Calculated properties

Formula; Space group; System; Method; Remark; Isotropic ²⁷Al HFCC [MHz]; Axial part b of the aluminum-27 hyperfine interaction (A∥ = A_iso + 2b) [MHz]
theta-Al2O3; -; H–Mg defect pair (H_i–Mg_Al), charge +1, spin 1/2, on the Al site with 6 O at a mean 1.93 Å, about C1 symmetry, nucleus: Al with 6 O at 1.87 to 1.98 Å, 1.98 Å from the atom with the most spin; DD-PBE0 on HSE06 geometries; "HSE06, which gave the structure, may spread the hole too far; the isotropic part lacks core polarization"; -15.1; 1.12
wurtzite AlN; P63mc; Mg on Al's site next to Ti on Al's site, charge -1, spin 1/2, about Cs symmetry, nucleus: Al with 4 N at 1.85 to 1.89 Å, 3.03 Å from the atom with the most spin, mean of 2 alike; PBEsol on HSE06 geometries; the isotropic part lacks core polarization; 18.7; 0.64